Pb5S6 in C2/m, in the Sn5S6 lattice / HSE / computed electronic band gap: 0.0 eV